Simulation summary

Task: estimate the DFT-r2SCAN result for a Ga atom (bonded to 4 O; 2.33 Å from the defect) at an O vacancy holding one H (charge +1; as H on metal; the missing O was bonded to 2 Ga and 1 Zn; nearest metals Ga at 1.7 Å, Zn at 2.0 Å, Ga at 2.5 Å, Ga at 2.8 Å and Ga at 3.2 Å) in Ga-Zn-O in the amorphous phase (Ga:Zn at. ratio 5:1) (remark: not checked against measurements; a learned potential made the glass; without the cell's charged background, about 0.2 eV higher per unit of positive charge; with the core hole its sign may differ).
Answer: initial-state Ga 1s binding-energy shift (relative to its element's mean in the defect-free film) 0.48 eV and initial-state Ga 1s binding-energy shift (relative to the same atom without the defect) 0.67 eV

Task: estimate the ωB97M-V//ωB97X-D3(BJ) result for the gas-phase ion-pair formation e⁻ + SbCl2(NMe2) → SbCl2⁻ + NMe2⁺ (rearranged) + e⁻ (remark: not checked against measurements; a ground state's spin is unsure).
Answer: thermochemical threshold energy at 0 K 6.24 eV

Q: What does HSE06 on r²SCAN geometries give for a Ga atom (bonded to 5 O; 3.59 Å from the defect) at an O vacancy (charge +2; the missing O was bonded to 1 In and 2 Ga; nearest metals Ga at 2.3 Å, Ga at 2.4 Å, In at 2.6 Å, Zn at 2.8 Å and Ga at 3.1 Å) in amorphous In-Ga-Zn oxide (In:Ga:Zn = 2:3:1) (remark: such values missed their lab check; a learned potential made the glass; includes a lasting rearrangement of the glass)?
A: The quadrupole coupling C_Q of ⁷¹Ga is -20.2 MHz.

Q: What does rev-vdW-DF2//r²SCAN+rVV10 give for adsorbed ZrCl4 on bare amorphous Al2O3 (coverage 0.90 per nm², reacted: split into ZrCl3 (on Al and O) and Cl (on Al), 1 Zr-Cl bond opened) (remark: not checked against measurements; one small patch, and a learned potential made the glass; other products may be lower)?
A: The reactive adsorption energy from the gas (negative if exothermic) is -2.85 eV.

Task: estimate the BEEF-vdW on rev-vdW-DF2 geometries result for an ordered monolayer of the phosphonic acid C12H27O3P (R-PO(OH)2 → RPO3H* + ½ H2, R = dodecyl) on clean Cu(110) single-crystal surface (4.46 molecules per nm², 2 per cell) (remark: not checked against measurements; a thicker slab binds a little more weakly).
Answer: reaction energy per molecule (from the uncoated surface and the gas, negative if favourable) -2.09 eV

Task: estimate the DFT-PBEsol result for monoclinic (P21/c) HfO2 with Er on 6.25% of the cation sites and compensating vacancies on 1.56% of the O sites (clamped to the polar phase's (001) plane at +2% biaxial strain, in its own lowest orientation, one quasi-random Hf30Er2O63 cell) (remark: not checked against measurements).
Answer: energy relative to the polar Pca21 film -83.2 meV per formula unit

Task: estimate the DFT-PBEsol result for rs-GaN with 6.25 cation% Mg and 2.08 cation% W (stress-free, one quasi-random Ga44Mg3WN48 cell) (remark: the same calculation in r2SCAN+rVV10 missed its lab check).
Answer: energy relative to the wurtzite phase 727.2 meV per formula unit

Q: What does DFT-r2SCAN give for bcc W Σ5 (310)[001] symmetrical tilt grain boundary with Re impurity (substituting for W 2.1 Å from the boundary plane, one solute atom per 0.79 nm²) (remark: this method missed its lab check)?
A: The segregation energy from a substitutional site in bulk W (negative if bound) is -0.25 eV.

Q: What does RPBE give for Bi diffusion along the coincidence interface of Cu(111) with bcc Ta(110) (matched at 14:10 surface cells, rotated by 10.2°, Ta strained by 3.1% and -2.7%) (remark: the same calculation in r2SCAN missed its lab check; an idealized interface)?
A: The segregation energy from its most stable site in bulk Cu (negative if bound) is -0.63 eV.

Q: What does HSE06//r²SCAN+rVV10 give for the reaction O(g) → O(surface) on initially bare InP(110), after adsorbing 4.1 O per nm² (1.47 nm² cell) (remark: r2SCAN+rVV10 missed its lab check on metals; a rebuilt layer, which a real surface needn't reach)?
A: The mean reaction energy (from zero up to this coverage) is -5.61 eV.

Q: What does r²SCAN+rVV10//rev-vdW-DF2 give for the decomposition of surface-bound RuOF4 to surface-bound RuOF3 and F on Ru(0001) with 7.9 coadsorbed CO per nm² (1.02 nm² cell) (remark: the same calculation in rev-vdW-DF2 missed its lab check on clean surfaces' barriers)?
A: The activation barrier from the adsorbed reactant is 0.44 eV, the energy of the transition state relative to the gas-phase reactant is -4.24 eV and the energy of the transition state less that on the clean surface, both relative to the gas is 0.86 eV.

Task: estimate the rev-vdW-DF2 result for FeRu2(CO)12(s) (molecular crystal, space group Aea2, 4 formula units per primitive cell) (remark: this method missed its lab check on differences between like compounds).
Answer: change in zero-point energy on sublimation -4.1 kJ/mol

Q: What does PBEsol on HSE06 geometries give for Nb on Sn's site next to a vacancy of Sn in rutile SnO2 (space group P42/mnm) (charge -2, spin 1/2, about C1 symmetry, nucleus: O with 2 Sn at 2.06 to 2.10 Å, with the most spin)?
A: The isotropic ¹⁷O hyperfine coupling a is -23.3 MHz, the axial ¹⁷O hyperfine coupling b (A∥ = a + 2b) is -95.7 MHz, the quadrupole coupling eQVzz/h of ¹⁷O is -8.46 MHz and the net spin on the atom (in its Voronoi cell) is 0.663 electrons.

Task: estimate the PBEsol on rescaled r²SCAN geometries result for Br_i diffusion in VSi2 (space group P6_222) (at rest Br takes a site of Si and pushes that atom out) (remark: not checked against measurements; the lowest interstitial has a host atom off its site, which may take a high barrier to reach; in the undisturbed crystal it would dissolve less, bind to vacancies much more strongly and perhaps move faster; the small cell strains the saddle, raising its energy; by separate channels that join only at a higher energy).
Answer: migration barrier for diffusion within the (001) plane (without zero-point energy) 1.61 eV and migration barrier for diffusion within the (001) plane (with zero-point energy from r2SCAN) 1.61 eV

Q: What does transition-state theory on RPBE//r²SCAN+rVV10 give for the reaction N-SiMe(NMe2)2* + NH3 → N-SiMe(NH2)(NMe2)* + HNMe2 (co-reactant's ligand exchange; following N-H* + SiMe(NMe2)3 → N-SiMe(NMe2)2* + HNMe2; the grafted Si is bonded to one NH of the surface) on β-Si3N4(0001) with 6.0 NH2 and 6.0 NH per nm² (1.50 nm² cell) (remark: r2SCAN+rVV10 missed its lab check on barriers)?
A: The log10 of the rate of crossing the barrier in s⁻¹ (from the gas at 1 Torr, per free site, 100 °C) is -21.3, the log10 of the rate of crossing the barrier in s⁻¹ (from the gas at 1 Torr, per free site, 200 °C) is -16.5, the log10 of the rate of crossing the barrier in s⁻¹ (from the gas at 1 Torr, per free site, 300 °C) is -13.4 and the log10 of the rate of crossing the barrier in s⁻¹ (from the gas at 1 Torr, per free site, 400 °C) is -11.1.

Q: What does DFT-r2SCAN give for interstitial Ti in HfSiO4 (space group I41/amd) (in the lowest form on its migration path) (remark: depends on the cell's size; a rival form or path lies close; not checked against measurements)?
A: The relaxation volume (charge +4, Fermi level at the valence band top) is 14.9 Å³ and the relaxation volume (charge +4, Fermi level at the conduction band bottom) is 30.8 Å³.

Task: estimate the r²SCAN+rVV10 result for Ge(100)-(2×1), with one OH and one H on each dimer, and every OH on the same side of the row, after replacing 0.8 OH per nm² by Cl (1.28 nm² cell) (remark: from a provisional projection).
Answer: mean ICOHP of the intact back bonds to Ge before the modification (surface Ge bonded to 1 Cl of the added atoms) -5.10 eV and mean ICOHP of the intact back bonds to Ge after the modification (surface Ge bonded to 1 Cl of the added atoms) -5.06 eV

Task: estimate the HSE06-D3(BJ)//r²SCAN+rVV10 with a CCSD(T) cluster correction result for the reaction NH2(g) + H* → NH3(g) (abstraction by a radical) at a surface C atom on diamond(001)-2×1-H (1.01 nm² cell) (remark: r2SCAN+rVV10 missed its lab check on barriers).
Answer: activation barrier (from the adsorbed state) 0.43 eV, transition-state energy (relative to the separated reactants) 0.32 eV, reverse barrier (from the adsorbed products) 0.65 eV and overall barrier (largest rise from any state to a later one, desorption included) 0.43 eV

Task: estimate the PBEsol on r²SCAN+rVV10 geometries result for an unsupported (001) nanosheet comprising 6 cationic layers of antipolar Pbca-Hf0.5Zr0.5O2 (indexed on a 10.0 × 5.2 × 5.1 Å cell, Hf and Zr in alternate planes, bare, doped with 1 Sr for Hf and 1 O vacancy per 53 Å² cell, dopants in the middle layers) (remark: not checked against measurements; the doped film is only metastable; includes a rearrangement of a face).
Answer: solution energy (taking up rock-salt SrO and giving off monoclinic HfO2) 0.742 eV per Sr and magnitude of the change on doping in the vacuum-level step 0.25 eV

Q: What does RPBE give for ordinary Si–O bond in the vicinity of the interface of amorphous Al2O3 on amorphous SiO2 (0.4 Å into the amorphous Al2O3 from interface 1, total charge 0, reaction: Si-O + H2O → Si-OH + H-O) (remark: one path at one site in one model; not checked against measurements)?
A: The forward barrier is 2.55 eV, the reverse barrier is 2.10 eV and the reaction energy (final less initial state) is 0.45 eV.

Task: estimate the HSE06 ΔSCF result for an N atom (bonded to 2 Si at 1.69 to 1.75 Å and 1 Al at 1.76 Å; bonded to the added Al; 3.0 Å into the amorphous Si3N4 from the interface) at a Si dangling bond (backed by three N) with Al in place of the Si (charge 0; 1.8 Å into the amorphous Si3N4 from the interface) in a stack of SiO2/Si3N4 (remark: atoms' shifts narrowly missed their lab check; one small model of the interface).
Answer: core-level N 1s binding-energy shift (relative to the same atom without the defect) -0.36 eV

Task: estimate the PBEsol on r²SCAN geometries result for amorphous Ta3N5 with one added La atom (charge +3, mean over cells) (remark: not checked against measurements; a learned potential made the glass; a lower path may be missing).
Answer: barrier to migrate 10 Å from its lowest site 5.85 eV

Task: estimate the r²SCAN+rVV10 with HSE06 band edges result for Ta_Cd in CdTe (remark: such peaks were too low in GaN).
Answer: emission peak if radiative (electron capture at charge +2) 0.89 eV

Task: estimate the HSE06-D3(BJ) on r²SCAN+rVV10 geometries result for a single F atom on a freestanding 1H-WS2 monolayer with one S vacancy in the top surface (remark: r2SCAN+rVV10 missed the one such barrier measured; bonds of the sheet break open; partly strain, at r2SCAN+rVV10's lattice constant).
Answer: energy relative to the free atom (at the transition state for passing through) 2.48 eV, energy relative to ½ F2 (at the transition state for passing through) 3.24 eV and energy relative to an adatom on the pristine sheet (at the transition state for passing through) 3.52 eV

Task: estimate the r²SCAN on r²SCAN+rVV10 geometries result for a C atom (in C9H21O3Ti; bonded to H, O and 2 C; one of 3 alike) of the adsorbed product of the step Si-H* + Ti(OiPr)4 → Si-Ti(OiPr)3* + iPrOH on Si0.5Ge0.5(100)-(2×1) with the dangling bond of every dimer atom saturated by one H (coverage 0.82 per nm²) (remark: one random arrangement of the alloy; the product may have lower forms).
Answer: Bader charge of C (ground state) 0.53 e, Bader charge of C (with the core hole, counting its charge) -0.54 e, adsorbate's gain of Bader electrons with the core hole (which overstates the charge transfer) 0.20 and range of the initial-state C 1s shifts over the like atoms (highest less lowest) 0.21 eV

Q: What does DFT-PBEsol give for Re GB diffusion in bcc Mo (along the Σ3(112)[1-10] STGB) (remark: the same calculation in r2SCAN missed its lab check)?
A: The migration barrier of the pair of substitutional Re and a vacancy on Mo sites (along [1-10]) is 1.54 eV and the migration barrier of the pair of substitutional Re and a vacancy on Mo sites (along [11-1]) is 1.35 eV.

Q: What does HISS give for W_Hf near the a-HfO2/monolayer WSe2 interface (2.7 Å into the amorphous HfO2 from interface 1, at a site bonded to 7 O) (remark: one site in one model; the same calculation in HSE06 missed its lab check)?
A: The effective correlation energy U (charge +1) is 0.90 eV.

Task: estimate the ωB97M-V/SMD//B3LYP-D4 result for the third intermediate in the aqueous cleavage of the Si-Si bond of Si(NH2)3-SiH3 (a cluster model of silicon-rich nitride) by HF2⁻ (3 further explicit waters, etchant at 1 mol/L, associative path; at this point: with the bond broken and a new group on the center).
Answer: intrinsic atomic orbital charge on the central Si 1.86 e and intrinsic atomic orbital charge on the leaving Si -0.32 e

Task: estimate the HSE06 + Boltzmann transport with a constant mean free path result for Pd2Lu7Te2 (space group Imm2) (r2SCAN structure, axes a < c < b) (remark: the same calculation in r2SCAN missed its lab check; so anisotropic that a polycrystal's value can lie far from the mean).
Answer: apparent carrier density from the size of the mean Hall coefficient at 295 K 1.84 ×10²² cm⁻³ and Hall mobility at 295 K per nm of mean free path 1.18 cm²/(V s)

Task: estimate the DFT-HSE06 result for Ga on Si's site next to vanadium (V, which isn't a vacancy) on Si's site in 4H-SiC (space group P63mc) (on the hexagonal site of Si and the quasi-cubic site of Si, net spin 0 μB at charge 0 and 1 μB at charge -1).
Answer: transition level above valence band (0/-1) 1.55 eV and transition level below conduction band (0/-1) 1.59 eV

Task: estimate the LAK with a full core hole on r²SCAN geometries result for an O atom (of a hydroxyl; neighbours Zn at 2.05 Å (which has 4 O), Ga at 2.08 Å (5 O), Zn at 2.15 Å (4 O); H at 0.978 Å; 0.98 Å from the defect) at interstitial H (charge +1; as a hydroxyl; nearest metals Zn at 2.4 Å, Ga at 2.4 Å, Zn at 2.4 Å, Ga at 2.6 Å and Zn at 3.0 Å) in Ga-Zn-O in the amorphous phase (Ga:Zn at. ratio 1:1) (1 eV broadening, energy scale calibrated to ZnO's measured peak) (remark: such values missed their lab check; a learned potential made the glass).
Answer: onset of the O K-edge absorption (where the cross-section reaches 0.25 Mb) 533.95 eV, centroid of the O K-edge absorption (over 528 to 548 eV) 539.13 eV and peak energy of the O K-edge absorption (the only peak) 536.6 eV

Q: What does DFT-r2SCAN give for a Ga atom (with a share of the trapped electrons; neighbours O at 1.84, 1.90 and 1.99 Å; nearest metal In at 2.82 Å; 1.6 Å from the defect) at an O vacancy with one H 2.3 Å away (charge -1; as H on metal; the missing O was bonded to 4 In; the metals nearest to the vacant site are Ga at 1.6 Å, In at 2.2 Å, In at 2.3 Å, In at 2.6 Å and In at 3.7 Å) in amorphous In-Ga oxide (In:Ga = 3:1) (remark: not checked against measurements; a learned potential made the glass; it may ionize in a larger cell; metals trap two of the electrons, and in HSE06 such forms are almost never as stable as charge +1; without the cell's charged background, about 0.2 eV higher per unit of positive charge; with the core hole its sign may differ)?
A: The initial-state Ga 1s binding-energy shift (relative to its element's mean in the defect-free film) is 0.07 eV and the initial-state Ga 1s binding-energy shift (relative to the same atom without the defect) is 0.04 eV.